Computed values

DFT-r2SCAN run on H at the Σ5 symmetric tilt grain boundary on the (310) plane with [001] tilt axis in fcc Rh, solute coverage of one atom per 0.91 nm² (remark: this method missed its lab check) finished: solute trapping energy at the most stable trap site relative to an interstitial site in bulk Rh, negative if trapped = -0.36 eV
DFT-r2SCAN run on H at the coincidence interface of Rh(111) with TiN(001), one solute atom per 1.00 nm², matched at 16:11 surface cells, rotated by 4.3°, TiN strained by 2.4% and -0.8% (remark: not checked against measurements; an idealized interface, with no sites tried inside the TiN) finished: solute trapping energy at the most stable trap site relative to an interstitial site in bulk Rh, negative if trapped = -0.24 eV